compound & symmetry & system & functional & IP [eV] & measured \\
\hline
MoSSe & - & atomically thin sheet & PBEsol & 5.60 & - \\
Mg5S3Se2 & R3m & (11-20) surface, 4.1 Å film & PBE & 6.18 & - \\
chalcopyrite LiGaTe$_2$ & No. 122 & (110) slab, 4.5 Å film & PBE & 5.87 & - \\
ordered Hf$_{0.5}$Ti$_{0.5}$O$_2$ & No. 141 & (110) slab, 7.1 Å film & LDA & 7.67 & - \\
AlN & No. 216 & (110) slab, 10.8 Å film & MS2 & 5.61 & AlN (P63mc): ionisation energy 9.5 eV (air-exposed epitaxial film, unchanged after sputter and anneal, synchrotron ARUPS) \\
LiNbO3-type LiTaO$_3$ & - & (11$\bar{2}$0) slab, 5.1 Å film & PBE & 6.42 & - \\
ordered Ge$_{0.75}$Si$_{0.25}$ & No. 44 & (010) slab, 19.6 Å film, hydrogen-capped & r²SCAN+D3(BJ) & 4.30 & - \\
Cd2SSe & R3m & (11-20) surface, 8.4 Å film & HSE06@PBE & 6.42 & - \\